* GaRuO4 (No. 14): r2SCAN formation energy -1.47 eV per atom
* PaZn3 (No. 194), (11-20) face: r2SCAN work function 4.23 eV
* BaCu3O4 (No. 65): r2SCAN density 5.44 g/cm³, energy above competing phases 12 meV/atom, cohesive energy 4.43 eV/atom
* Ba2CdTe3 (Pnma): a photovoltaic cell's simulation (drift-diffusion, with HSE06's gap and AMSET on r²SCAN's bands) cell efficiency under the lamp 13.99 %, fill factor under the lamp 76 %, short-circuit current per watt under the lamp 189 mA/W, open-circuit voltage under the lamp 0.98 V
* Ca2TiO4 (No. 139), (110) face: r2SCAN surface energy 0.94 J/m²
* Sn3Se4 (No. 12): r²SCAN+rVV10 formation energy -0.42 eV per atom
* CaPd2As (No. 62): r2SCAN volume 18.5 Å³ per atom
* Cs2SiH6 (No. 225): r2SCAN volume 17.2 Å³ per atom
* Ta2BeSi (P21/m), (11-2) surface: r2SCAN surface energy 2.72 J/m²
* Ca2PF (No. 59): r2SCAN magnetic moment 0.00 μB per atom
* Ba3Ga4O9 (P-1): HSE06 theoretical band gap 4.68 eV
* Hg2CdS3 (Cc): r²SCAN+rVV10 volume 25.4 Å³ per atom
* Fe5Co (No. 65), (101) face: r2SCAN surface energy 2.72 J/m²
* calcite-type FeBO3 (R-3c), element: Li: r²SCAN+U mean binding energy of Li in the voids 2.47 eV, mean voltage on filling with Li 2.47 V, swelling on filling with Li 29.7 %, energy above rivals once filled with Li -1 meV per atom
* stannite CuZn2GaSe4 (I-42m): AFQMC on cohesion (against r²SCAN) correction by AFQMC to the cohesive energy 0.05 eV per atom
* AgInI4 (No. 13): r²SCAN+rVV10 mass that the first step gives off as I 17.4 %